Computed values

Calculations on O at the Σ7 (321)[-111] symmetric tilt grain boundary in bcc W (one solute atom per 0.94 nm²) with PBEsol (remark: the same calculation in r2SCAN missed its lab check) yield a ΔE_seg for the lowest-energy segregation site, bulk W interstitial reference (negative = attractive) of -2.93 eV.